First-principles data

r²SCAN+SOC gives the neutral V_{Zn} defect in Mo₂ZnO₄ [P1̄, #2] (simulation box of 42 atoms) a near-Fermi-level density of states (DOS, window half-width ≈ 0.4 eV) of 0.300 states/eV per atom. HSE06 predicts that a neutral Y vacancy (next to 3 Sb and 3 Te) in Y6Sb2AsTe3 [P-1] (36-atom cell) has a near-Fermi-level density of states (DOS, window half-width ≈ 0.4 eV) of 0.285 states/eV per atom. r2SCAN predicts that the Zn_{Co} defect in Mn₆IrCo [P6̄m2, #187] (1 out of 6) has a near-Fermi-level density of states (DOS, window half-width ≈ 0.4 eV) of 1.017 states/eV per atom. r2SCAN gives TaW₂Re₄ [I4mm, #107] a near-Fermi-level density of states (DOS, window half-width ≈ 0.4 eV) of 0.723 states/eV per atom. PBEsol gives TiAg₂Al₉ [P4/mmm, #123] a near-Fermi-level density of states (DOS, window half-width ≈ 0.4 eV) of 0.414 states/eV per atom, an arithmetic mean of the Voigt and Reuss shear moduli of 45.19 GPa, a polycrystalline Young's modulus (Hill) of 117.5 GPa, a C11 of 171.9 GPa, a C12 of 68.19 GPa and a C13 of 57.96 GPa. r2SCAN predicts that Mo₅Ag₂ [I4/mmm, #139] has a near-Fermi-level density of states (DOS, window half-width ≈ 0.4 eV) of 0.785 states/eV per atom. optB88-vdW predicts that the Sn_{Al} defect in YPt₂Al₃ [P3̄m1, #164] (1 out of 27) has a near-Fermi-level density of states (DOS, window half-width ≈ 0.4 eV) of 0.380 states/eV per atom. HSE06 gives the Ag_{Ir} defect (6-fold site) in Sc₄Ir₇Ge₆ [Im3̄m, #229] (7.14% Ag doping) a near-Fermi-level density of states (DOS, window half-width ≈ 0.4 eV) of 0.305 states/eV per atom. r2SCAN gives the B_{P} defect (9-fold site) in Mn₃Ru₃ZnP₄ [P6̄m2, #187] (1 out of 12) a near-Fermi-level density of states (DOS, window half-width ≈ 0.4 eV) of 0.385 states/eV per atom, a spin polarisation of the electronic states near the Fermi level of -5.95 %, a net μ_spin per cell of 28.75 μB and a largest local magnetic moment (spin contribution) of 3.316 μB. r2SCAN gives the neutral V_{Sr} defect (next to 4 Cu and 10 Sn) in Sr₃Cu₂Sn₇ [P2/m, #10] (simulation box of 24 atoms) a near-Fermi-level density of states (DOS, window half-width ≈ 0.4 eV) of 0.409 states/eV per atom. PBEsol gives Nb₈MoRh₇ [I4mm, #107] (pair in the middle configuration) a near-Fermi-level density of states (DOS, window half-width ≈ 0.4 eV) of 0.920 states/eV per atom. PBEsol gives vanadium on the Ti site in Ti₂NbZn₃ [P4/mmm, #123] (1 out of 8) a near-Fermi-level density of states (DOS, window half-width ≈ 0.4 eV) of 0.842 states/eV per atom, a spin polarisation of the electronic states near the Fermi level of -1.69 %, a net μ_spin per cell of 0.839 μB and a largest local magnetic moment (spin contribution) of 0.195 μB. HSE12s predicts that Ca₂Pt₄Zn₃Ga [P4̄m2, #115] has a near-Fermi-level density of states (DOS, window half-width ≈ 0.4 eV) of 0.271 states/eV per atom. PBEsol gives a neutral N vacancy (site 3 of 3) in Ga6N3P2As [Pm] (24-atom cell) a near-Fermi-level density of states (DOS, window half-width ≈ 0.4 eV) of 0.152 states/eV per atom. HSE06 gives LaIrGe₂Si [I4mm, #107] a near-Fermi-level density of states (DOS, window half-width ≈ 0.4 eV) of 0.256 states/eV per atom. LDA gives Mg₆Y₂Zr [P6/mmm, #191] a near-Fermi-level density of states (DOS, window half-width ≈ 0.4 eV) of 0.801 states/eV per atom. HISS predicts that NbWGe2Si2 [P4mm] has a near-Fermi-level density of states (DOS, window half-width ≈ 0.4 eV) of 0.197 states/eV per atom. PBEsol gives a neutral Y vacancy (next to 7 Ga and 1 Zn) in Y3ZnGa2 [P-3m1] (36-atom cell) a near-Fermi-level density of states (DOS, window half-width ≈ 0.4 eV) of 0.628 states/eV per atom. mTASK predicts that InAl₃N₃As [Pm, #6] has a near-Fermi-level density of states (DOS, window half-width ≈ 0.4 eV) of 0.026 states/eV per atom. LDA predicts that the neutral V_{Si} defect (site 7 of 11) in Ge₄Si₁₁C [Cm, #8] (simulation box of 32 atoms) has a near-Fermi-level density of states (DOS, window half-width ≈ 0.4 eV) of 0.169 states/eV per atom. r²SCAN+D3(BJ) gives the In_{V} defect in MoVSe₄ [P3̄m1, #164] (1 out of 6) a near-Fermi-level density of states (DOS, window half-width ≈ 0.4 eV) of 0.253 states/eV per atom, a spin polarisation of the electronic states near the Fermi level of 27.92 %, a net μ_spin per cell of 4.604 μB and a largest local magnetic moment (spin contribution) of 1.119 μB. HSEsol predicts that La₂Pt₆Pd₂P [Cm, #8] has a near-Fermi-level density of states (DOS, window half-width ≈ 0.4 eV) of 0.354 states/eV per atom. r²SCAN+SOC predicts that the neutral V_{Ga} defect in Mg₅In₂Ga [C2/m, #12] (simulation box of 32 atoms) has a near-Fermi-level density of states (DOS, window half-width ≈ 0.4 eV) of 0.372 states/eV per atom. MS1 gives Cd2SeTe [P4/nmm] a near-Fermi-level density of states (DOS, window half-width ≈ 0.4 eV) of 0.307 states/eV per atom.